Simulation summary

Calculations on a Ga atom (bonded to 4 O; 3.98 Å from the defect) at an O vacancy holding one H (charge +1; as H on metal; the missing O was bonded to 2 In and 1 Ga; nearest metals Ga at 1.9 Å, In at 2.1 Å, In at 2.7 Å, In at 3.5 Å and In at 3.6 Å) in amorphous form of InGaZnO4 with r2SCAN (remark: not checked against measurements; a learned potential made the glass; without the cell's charged background, about 0.2 eV higher per unit of positive charge; with the core hole its sign may differ) yield a Ga 1s binding energy shift in the initial-state approximation, relative to the Ga mean in the pristine film of -0.12 eV and an initial-state Ga 1s core-level binding energy shift relative to the same atom in the defect-free structure of 0.06 eV.